Computed values

- ScBN₂ in R3̄m: SevenNet-0 (machine-learned potential) (remark: doubtful: the cell is unstable against strain in DFT) single-crystal elastic constant C11 -217.9 GPa, single-crystal elastic constant C12 919.5 GPa, single-crystal elastic constant C13 153.3 GPa, single-crystal elastic constant C33 601.8 GPa, single-crystal elastic constant C44 -25.13 GPa
- AuScBr4 in C2/m: PBE+D3(BJ) a-axis length 12.54 angstrom, b-axis length 3.889 angstrom, cell length c 7.247 angstrom, crystal density 5.306 g/cc, mean nearest-neighbour (NN) spacing 2.682 angstrom, ∠(a, c) of the conventional cell 96.24 deg
- LaTiO₂S in P4/mmm, at p = 12 GPa: SevenNet-l3i5 (machine-learned potential) volume 14 A^3/atom
- ZrCoAuIn in P4mm: PET-OMat-S (machine-learned potential) (remark: without LO-TO splitting) highest Γ-point phonon frequency 187 cm^-1
- Pd₂TeSe₃ in P2₁, (010) in-plane biaxial strain of +2.4%: GGA-PBEsol longest Se–neighbour distance in the first coordination sphere 2.711 angstrom, strain perpendicular to the (010) plane -2.379 %
- HgAsSe₃ in C2/m: vdW-DF-cx (remark: doubtful) formation energy -0.1 eV/atom
- W2Ag in Fmmm, -0.75% uniaxial strain along [100]: PET-OMAD-S (machine-learned potential) elastic strain energy 0.517 meV atom⁻¹, uniaxial stress (tension positive) -1.382 GPa
- Mn₄Ni₃Pd in Im3̄m, at p = 8 GPa: DFT-LDA average DOS within approximately ±0.4 eV of the Fermi level 0.907 states/eV per atom, largest local spin magnetic moment μ_spin 2.914 Bohr magnetons
- Pt₂PdNiSi₄ in Pm, (010) in-plane biaxial strain of -1%: PET-OMat-S (machine-learned potential) volume 14 A^3/atom
- WPtS4 in P-6m2: rVV10 average DOS within approximately ±0.2 eV of the Fermi level 0.473 states/eV per atom
- La₃Fe₁₃B₂ in P6/mmm: GGA-PBE largest local spin magnetic moment μ_spin 2.440 Bohr magnetons
- ScAlN2 in Cm, +1.5% uniaxial strain along [001]: GGA-PBEsol (remark: doubtful) orientationally averaged effective hole mass (harmonic average) 2.086 m_0